Calculated properties

| Compound | Case | Theory | Remark | Quadrupole coupling C_Q of ⁷¹Ga [MHz] | Field-gradient asymmetry η |
|---|---|---|---|---|---|
| InGaZnO4 (amorphous, quench rate = 270 K/ps) | Ga atom (bonded to 5 O; 3.36 Å from the defect) at interstitial H (charge -1; as H on metal; nearest metals Ga at 1.5 Å, Zn at 2.5 Å, In at 2.6 Å, Zn at 2.9 Å and In at 3.3 Å) | r2SCAN | such values missed their lab check; a learned potential made the glass; usually not the lowest form at this charge | 11.4 | 0.85 |